Formula	System	Method	Remark	Result
short-circuited Mo(110)/wurtzite Al₀.₆₇Sc₀.₃₃N(0001)/Mo(110) capacitor	8 cation planes thick, ordered alloy with zigzag chains of the rarer cation, at -1% biaxial strain, bcc Mo strained to fit the film, abrupt single-domain model, at the interface that the polarization points toward	r²SCAN+rVV10	not checked against measurements; the electrode is strained by up to 5.3%; the film reconstructed here	number of contacts per unit area between film Sc and electrode Mo atoms 17.2 per nm²; min. contact length (film Sc to electrode Mo) 2.72 Å; interatomic distance averaged over Sc(film)···Mo(electrode) contacts 3.40 Å
short-circuited Pt(111)/wurtzite Al₀.₆₇Sc₀.₃₃N(0001)/Pt(111) capacitor	8 cation planes thick, ordered alloy with zigzag chains of the rarer cation, fcc Pt strained to fit the film, abrupt single-domain model, with Mo in place of the metal of the electrode's first plane at its top interface, polarized toward the top interface, at the interface that the polarization points toward	r²SCAN+rVV10	not checked against measurements; an electrode reconstructed	number of contacts per unit area between film Sc and electrode Mo atoms 18.1 per nm²; min. contact length (film Sc to electrode Mo) 2.78 Å; interatomic distance averaged over Sc(film)···Mo(electrode) contacts 3.58 Å; number of contacts per unit area between film Al and electrode Mo atoms 21.7 per nm²; min. contact length (film Al to electrode Mo) 2.96 Å; interatomic distance averaged over Al(film)···Mo(electrode) contacts 3.01 Å